Computed values

compound & system & theory & remark & stable charge state at the VBM of Al0.25Ga0.75N [e] & stable defect charge state at EF = EC of Al0.25Ga0.75N [e] \\
\hline
an O vacancy near the interface of Al2O3 on Al0.25Ga0.75N(0001) & 4.7 Å into the amorphous Al2O3 from interface 2, the N face, (000-1), of Al0.25Ga0.75N against Al2O3, at a site bonded to 3 Al & r²SCAN & one site in one model; shallow levels aren't counted; a lower structure may be missing & 2 & 0.00 \\